DFT results

formula	symmetry	system	method	result
hexagonal-diamond Ge	P63/mmc	+3% [0001]/[11-20] shear strain	LDA	lowest zone-centre optic mode frequency (negative when imaginary) 51.54 cm^-1
GaAuS2	I-42m	-	r²SCAN	average volume per atom 23.9 Å3/atom